formula & space group & system & theory & lattice thermal conductivity within one 100 nm grain (a) [W/(m K)] & lattice thermal conductivity within one 100 nm grain (b) [W/(m K)] & lattice thermal conductivity within one 100 nm grain (c) [W/(m K)] \\
\hline
orthorhombic In2O3 & Pbca & T/K = 600 & r2SCAN meta-GGA & 3.7 & 3.4 & 3.1 \\
CaSnB2S6 & R-3 & at 300 K & r2SCAN meta-GGA & 1.9 & 1.9 & 1.4 \\
monoclinic Bi2AsS2 & C2/m & T/K = 300 & r2SCAN+rVV10 & 0.83 & 2.6 & 0.85 \\
Sc2Se3 & R-3 & at 600 K & r2SCAN meta-GGA & 1.9 & 1.9 & 1.3 \\
monoclinic Sr3Si2P4 & C2/c & T/K = 600 & r2SCAN+rVV10 & 1.4 & 1.2 & 1.2 \\
orthorhombic K3LuSb2 & Ibam & T/K = 300 & r2SCAN+rVV10 & 0.50 & 0.47 & 0.88 \\
O'3-NaNiO2 & - & T/K = 300 & r2SCAN+U & 9.8 & 24 & 5.7 \\
orthorhombic Li3AlSiO5 & Pna21 & T/K = 300 & r2SCAN meta-GGA & 8.1 & 5.9 & 11 \\
orthorhombic Ca3AlSb3 & Pnma & T/K = 600 & r2SCAN+rVV10 & 0.81 & 1.2 & 0.56 \\
monoclinic V3Si2O8 & Pc & T/K = 300 & r2SCAN+U & 7.9 & 7.7 & 8.3 \\
monoclinic Na2VOF4 & C2/c & T/K = 300 & r2SCAN+U & 1.3 & 0.93 & 1.3 \\
tetragonal NaMnSb & P4/nmm & T/K = 300 & r2SCAN meta-GGA & 2.8 & 2.8 & 1.1 \\
tetragonal Mg14CdZnO16 & P4/mmm & T/K = 600 & r2SCAN meta-GGA & 4.7 & 4.7 & 5.4 \\
trigonal GaSiS3 & P-31m & T/K = 300 & r2SCAN+rVV10 & 3.1 & 3.1 & 0.82 \\
MnPSe3 & R-3 & at 300 K & r2SCAN+rVV10 & 2.9 & 2.9 & 0.53 \\
LiNbO3-type MgSnO3 & - & T/K = 600 & r2SCAN meta-GGA & 5.0 & 5.0 & 5.7 \\
rhombohedral PtS2 & R-3m & T/K = 300 & r2SCAN+rVV10 & 42 & 42 & 1.1 \\
monoclinic AgSbO3 & C2/m & T/K = 300 & r2SCAN meta-GGA & 3.0 & 2.2 & 1.4 \\
monoclinic Hg2P3Cl & C2/c & T/K = 300 & r2SCAN meta-GGA & 1.4 & 1.2 & 1.2 \\
tetragonal Sr2SiO3Cl2 & I4/m & T/K = 300 & r2SCAN meta-GGA & 0.82 & 0.82 & 0.91 \\
monoclinic Mg3BiSb & P21/m & T/K = 300 & r2SCAN+rVV10 & 0.87 & 2.2 & 1.1 \\
AgGeSiP3 & Cm & at 300 K & r2SCAN meta-GGA & 2.7 & 8.1 & 2.7 \\
calcium ferrite-type MgAl2O4 & - & T/K = 600 & r2SCAN meta-GGA & 3.2 & 8.0 & 3.6 \\
Cs2La2CeS6 & C2/m & at 300 K & r2SCAN+rVV10 & 2.2 & 2.0 & 1.1 \\